Calculated properties

r²SCAN predicts that MgZrPtAg (F4̄3m) has a spectral reflectance R(λ) at 450 nm of 43 %, a spectral reflectance R(λ) at 550 nm of 47 %, a spectral reflectance R(λ) at 633 nm of 51 % and a spectral reflectance R(λ) at 650 nm of 51 %.